r2SCAN+rVV10 predicts that Pt3FeV2 (Cmmm) (remark: not the ground state) has a density of states within about 0.2 eV of the Fermi level of 0.850 states/eV per atom, a spin polarisation near the Fermi level of 23.96 % and a largest spin moment on one atom of 3.116 μB.

PET-OMat-S (machine-learned potential) predicts that the Ga2PSb(110) surface (I-42d) (4.1 Å thin film) has a surface energy of 0.4 J/m2.

WC predicts that the Fe2VSc(110) surface (P4/mmm) (4.1 Å thin film) (remark: doubtful) has a magnetic moment of 0.4 μB/atom.

GGA-PBEsol predicts that a Pd_Pt center (next to 6 Pt and 6 Rh) in Pt7Rh5 (C2/m) (1 in every 21 substituted) has a substitution energy of 0.1 eV.

HSE predicts that a (101) film of MoSi2 (about 12 Å thick, with Ge for the outermost Si) has a calculated band gap of 0.0 eV.

r²SCAN gives S substituting for O (next to 2 Cr and 1 Ta) in ZrTaCr2O8 (Cmmm) (1 in 16) a lattice constant a of 6.527 Å, a lattice constant b of 6.798 Å, a lattice constant c of 6.217 Å, a mean distance from the doped site to its 3 nearest neighbours of 2.298 Å and a change in volume per atom of 4.691 %.

r²SCAN predicts that a neutral Va_Ge center (site 2 of 12) in Ge6C (R3m) (42-site supercell, μ_C at the C-rich limit) has a formation energy of 2.5 eV.

PBEsol+DMFT predicts that Cu3Co (C2/m) has a largest lasting moment of a d shell in the paramagnet of 1.106 μB, a largest instantaneous moment of a d shell of 1.647 μB and a mass enhancement of the quasiparticles of 2.984.